Si5CGe4 (space group I-4m2)
functional: HSE03
volume: 18.8 Å³/atom

K2H2SSe (space group No. 6)
functional: GGA-PBEsol
formation energy: -0.74 eV/atom

TiPt5 (space group Cmmm)
functional: MS-B86bl
density of states within about 0.2 eV of the Fermi level: 0.817 states/eV per atom

SrGe2Se3 (space group No. 164)
functional: PET-OMat-S (machine-learned potential)
volume: 25.7 Å³/atom

W2O2Cl5F (space group No. 12)
functional: r2SCAN+rVV10
remark: doubtful: the cell and its end members may not have kept one structure
energy of mixing from WOF3 and WOCl3 in the Cmcm structure: -35.98 meV/atom

Zr3Ti3Zn2Si (zirconium titanium zinc silicide) (space group No. 189)
functional: WC
formation energy: -0.39 eV/atom

BiBaSbO6 (space group No. 149), on the lattice of BaBiAsO6
functional: HSE
theoretical smallest direct gap: 3.987 eV

Cs2PbCl5Br (space group I4mm)
functional: GGA-PBEsol
volume: 32.3 Å³/atom

WC-type ZrTe, +1.5% uniaxial strain along [11-20], other dimensions held
functional: r²SCAN
lowest optical phonon at the zone centre (negative if imaginary): 191.9 cm⁻¹

1T-VS2, +1.2% uniaxial strain along [11-20]
functional: DFT-LDA
density of states within about 0.2 eV of the Fermi level: 0.675 states/eV per atom
mean Fermi velocity: 3.461 10⁵ m/s
largest spin moment on one atom: 0.000 μB

Pt2SeS (space group Fmmm)
functional: GGA-PBEsol
formation energy: -0.34 eV/atom

intermetallic Cu2Al3 (space group No. 164)
functional: EAM (force field)
lowest optical phonon at the zone centre (negative if imaginary): 179.0 cm⁻¹

Cd2Zn3Te5 (space group I-4m2), +3.6% shear strain between [100] and [001]
functional: GGA-PBEsol
lowest optical phonon at the zone centre (negative if imaginary): 31.91 cm⁻¹

HfSnO4 (hafnium tin oxide) (space group No. 65), at 5 GPa
functional: r²SCAN
remark: without LO-TO splitting
highest zone-center phonon: 812 cm-1

intermetallic Hf2Al (space group No. 194)
functional: r²SCAN
resistivity at 300 K: 43.4 μΩ cm

InGaAl2Sb4 (indium gallium aluminum antimonide) (space group No. 25)
functional: GGA-PBEsol
electron effective mass: 0.12 m_e